Computed values

We ran r2SCAN ΔSCF on r2SCAN+rVV10 geometries on an N atom (bonded to 2 C, and to Ti of the surface) of intact adsorbed imidazole on hydroxylated (001) surface of anatase TiO₂ with 4.7 terminal OH groups per nm² (adsorbed at a surface density of 0.78 × 10¹⁴ per cm²) (remark: not checked against measurements; the real surface's full reconstruction is left out) and found that its core-level N 1s binding-energy shift (relative to N bonded to 2 C in gaseous imidazole) is 0.67 eV, its initial-state part of the N 1s shift (relative to N bonded to 2 C in gaseous imidazole) is 2.32 eV and its final-state (screening) part of the N 1s shift (relative to N bonded to 2 C in gaseous imidazole) is -1.65 eV.